With r2SCAN+rVV10, we obtain for the reaction H2O(g) → OH* + H* (dissociative adsorption; OH goes to the In atom and H to the N atom) at two bonded surface atoms (bare In and bare N) on clean (11$\bar{2}$0) surface of InN (1.40 nm² supercell) a q$_{B}$(reacting N, TS) of -1.52 e, a q$_{B}$(reacting In, TS) of 1.58 e, a q$_{B}$(reacting O, TS) of -1.20 e and a q$_{B}$(reacting H, TS) of 0.56 e.
Calculations on the reaction NH2* → NH* + H* (ligand's decomposition on a metal; following NH3 → NH2* + H) on Pt(111) surface, no adsorbates or surface termination groups (1.07 nm² supercell) with r2SCAN+rVV10 (remark: its electronic state is in doubt) yield a q$_{B}$(reacting N, TS) of -0.90 e and a q$_{B}$(reacting H, TS) of 0.18 e.